| Formula | Functional | Result |
|---|---|---|
| Fe(100) on CdTe(100) | r²SCAN+rVV10 | shortest film–substrate distance 2.67 Å; interfacial dipole shift -1.78 eV |
| Ir(001)/fluorite-type BaF$_2$(111) | r²SCAN+rVV10 | interfacial separation 2.18 Å |
| Pnma Sr3GeO(100) on F-43m BN(110) | r²SCAN+rVV10 | interfacial work of separation 0.681 J/m^2; shortest film–substrate distance 2.71 Å; interfacial dipole shift -1.55 eV |
| InAs$_{1-x}$P$_x$ (x = 0.8125)/In$_{0.9375}$Ga$_{0.0625}$As$_{0.75}$P$_{0.25}$ heterostructure, strained to InP (110) | HSE06 + spin-orbit coupling | conduction band discontinuity ΔE$_c$ (positive if higher in In$_{0.9375}$Ga$_{0.0625}$As$_{0.75}$P$_{0.25}$) -0.222 eV; valence band discontinuity ΔE$_v$ (positive if higher in InAs$_{0.1875}$P$_{0.8125}$) -0.339 eV; calculated band gap of InAs$_{0.1875}$P$_{0.8125}$ 1.18 eV; calculated band gap of In$_{0.9375}$Ga$_{0.0625}$As$_{0.75}$P$_{0.25}$ 0.620 eV |